single nitrogen vacancy near the interface of fully strained Al0.25Ga0.75N on (0001)-oriented GaN, GaN (0001) Ga-face against Al0.25Ga0.75N, interface 1, 3.5 Å into Al0.25Ga0.75N, site bonded to 1 Al + 3 Ga; HSE06 hybrid DFT (remark: one site in one model; this method missed its lab check); ε(+3/+1) − E_VBM, GaN 0.61 eV; E_CBM(GaN) − ε(+3/+1) 2.60 eV; ε(+3/+1) − E_VBM, Al0.25Ga0.75N 0.79 eV; E_CBM(Al0.25Ga0.75N) − ε(+3/+1) 2.92 eV